Calculated properties

CCSD(T)//ωB97X-D3(BJ) gives the gas-phase dissociation Ta(OEt)2 → Ta(OEt) + OEt (remark: not checked against measurements; a ground state's spin is unsure; spin-contaminated; a structure keeps a stray imaginary mode) a ΔE_diss(0 K) of 5.46 eV.